Crystal & Space group & Functional & Result \\
\hline
C9H5N & P-1 & r2SCAN+rVV10 & electron mass (at 10° from [10−1]) 1.5 m_e; electron mass (at 31° from the normal to the bc plane) 3.3 m_e; electron mass (at 11° from b) 6.7 m_e \\
C$_5$H$_{12}$AlN & P2$_1$/c & r2SCAN+rVV10 & electron density of states mass 2.8 m_e; effective density of conduction states at 300 K 1.2e+20 per cm³; distance to the next conduction band 0.00 eV; hole mass 2.0 m_e; hole density of states mass 2.2 m_e; effective density of valence states at 300 K 8e+19 per cm³ \\